DFT results

crystal  system  theory  remark  ΔE_sub of Ta relative to the most stable Ta state there [eV]  E(Ta_Rh + V_Rh pair) − E(most stable Ta state there) [eV]
Ta migration along the N-terminated Rh(111)/TiN(111) coincidence interface  matched at 16:13 surface cells, rotated by 13.9°, TiN strained by -0.4% and -0.4%  DFT-PBEsol  the same calculation in r2SCAN missed its lab check; an idealized interface  0.00  0.62